First-principles data

According to MACE-MPA-0 (machine-learned potential), germanium at the tin position in SnHgAs2 in I-42d (1 in 8) has a substitution energy of 0.19 eV.

According to PBEsol, orthorhombic CaHfO3 in Pnma has a theoretical max. energy gap near EF of 4.425 eV and a theoretical HOMO-LUMO gap of 4.425 eV.

According to PBEsol, an In2Cu2Sb(100) slab in C2/m (12.9 Å film) has a specific surface energy of 0.57 J/m^2.

According to HSE06, a NiAs-type cobalt(II) sulfide(10-10) slab in P63/mmc (5.7 Å film) has a theoretical band gap Eg of 0.00 eV.

According to optB88-vdW, a film with its surfaces parallel to the (11-20) planes of SnTa4C2P (about 8 Å thick (on the ordered crystal's own axes), with Al for the outermost Sn) has a N(E) within ~0.2 eV of EF of 0.615 states/eV per atom.

At the r²SCAN level, gold at the silver position (8-fold site) in CuAg2AsO4 in P1 (1 in 10) shows a lattice parameter a of 5.085 Å, a lattice constant b of 5.045 Å, a c of 5.270 Å and a lattice volume change on a per-atom basis of 0.585 %.

According to rVV10, a neutral missing tungsten atom (next to 3 S and 3 Te) in W2STe3 in Pmn21 (24-atom cell) has a theoretical HOMO-LUMO gap of 0.112 eV.

According to r²SCAN, Zn2HfY in P4/mmm has a N(E) within ~0.4 eV of EF of 0.621 states/eV per atom.

At the r2SCAN+D3(BJ) level, GeHfO3 in R3m shows a theoretical band gap Eg of 4.03 eV.

At the HSEsol level, SnPb2MgSe4 in P-1 shows a theoretical max. energy gap near EF of 0.675 eV and a theoretical HOMO-LUMO gap of 0.675 eV.

According to HSE12s, the (010) surface of K2HSBr in P21/m (9.6 Å film) has an electron affinity (EA) of 1.53 eV.

According to r²SCAN, a neutral missing nitrogen atom in Ni2LaGeN in C2/c (30-atom cell, from the pure elements) has a formation energy E_f of 1.36 eV.

At the rev-vdW-DF2 level, lithium at the titanium position in Ti2CaO4 in Cmcm (1 in 12) (remark: doubtful: it includes the strain energy of another functional's geometry) shows a substitution energy of 0.02 eV.

According to r²SCAN, a neutral missing nickel atom (site 2 of 4) in ZnNi9Ti2 in P4/mmm (48-atom cell) has a mean outward relaxation of the nearest neighbours around the defect of -0.020 Å and a largest displacement of a host atom of 0.068 Å.

According to r²SCAN, beta-MoSi2 in P6222 has a lattice parameter a of 4.586 Å and a c of 6.581 Å. Measurements on it find a = 4.605, c = 6.56 Å (CrSi2 type, low-temperature phase).

According to r²SCAN, Au substituting for Co in La5CoSn in P4/mmm (1 in 4) has a substitution energy of -1.68 eV.

According to BLYP, Pd2Sc3 in P4/mbm has a N(E) within ~0.2 eV of EF of 1.113 states/eV per atom.

According to GAM, a SnPb4Se5(100) slab in Immm (4.3 Å film) has an electron affinity (EA) of 3.19 eV.

According to r2SCAN+D3(BJ), a two-dimensional (2D) nanosheet of Pt3TeSe5 in R3 (1 layer) (remark: doubtful) has an electron affinity (EA) of 4.47 eV.

At the r²SCAN level, IrBaCsH6 in F-43m shows a conduction-band effective mass of 1.11 m_0.

At the r²SCAN level, arsenic at the tellurium position (site 1 of 2) in Sn2S3Te in P1 (1 in 4) (remark: doubtful: it includes the strain energy of another functional's geometry) shows a substitution energy of 0.65 eV.

According to v2-sregTM, a Pd2LaMgGe2(10-10) slab in P-3m1 (11.2 Å film) has a N(E) within ~0.2 eV of EF of 0.612 states/eV per atom.

At the HSEsol level, aluminum at the tin position (site 2 of 3) in Sn6Nb6Ca in P6/mmm (1 in 18) shows a N(E) within ~0.4 eV of EF of 0.388 states/eV per atom.

At the r²SCAN level, an orthorhombic platinum silicide(001) slab in Pnma (5.9 Å film) shows a work function φ of 4.80 eV. Experiment gives PtSi (Pnma) a work function of 5.4 eV (approximate mid-value of reported values).

According to PBEsol, a neutral Hf-on-Zr antisite in HfZrTiN3 in P2/m (24-atom cell) has a N(E) within ~0.4 eV of EF of 0.340 states/eV per atom.

At the r²SCAN level, a neutral Li interstitial in Sr2YAsO6 in R-3 (30-atom cell, from the pure elements) shows a formation energy E_f of 2.35 eV.

According to SOGGA, the (11-20) surface of Ir2PdNi in R-3m (6.7 Å film) has a N(E) within ~0.2 eV of EF of 1.872 states/eV per atom.

According to MACE-MPA-0+D3(BJ) (machine-learned potential), a two-dimensional (2D) nanosheet of ZrCu2S3 in P21/m (1 layer) has a ΔEf of -0.73 eV/atom.

According to PBEsol, a HgGeSe(11-20) slab in P3m1 (3.9 Å film) has an electron affinity (EA) of 3.92 eV.

According to HISS, Zn substituting for Ga in Y3NiIn2Ga3 in P31m (1 in 9) has a N(E) within ~0.4 eV of EF of 0.264 states/eV per atom.

According to optB88-vdW, a neutral B interstitial in Mg2AuIn in P4/mmm (32-atom cell, from the pure elements) (remark: doubtful: it includes the strain energy of another functional's geometry) has a formation energy E_f of 2.28 eV.

According to PBEsol, a WNbTaSi6(100) slab in Fmm2 (6.9 Å film) has a N(E) within ~0.2 eV of EF of 0.650 states/eV per atom.